{"formula": "LiNa2PO4", "sg": "Pc", "xc": "r2SCAN's harmonic phonons", "zero-point shift of the gap at a fixed lattice, with r2SCAN's phonons [meV]": -773, "shift of the gap at 300 K at a fixed lattice, with r2SCAN's phonons [meV]": -995}
{"formula": "bromellite (beryllium oxide)", "xc": "r2SCAN's harmonic phonons", "zero-point shift of the gap at a fixed lattice, with r2SCAN's phonons [meV]": -762, "shift of the gap at 300 K at a fixed lattice, with r2SCAN's phonons [meV]": -810}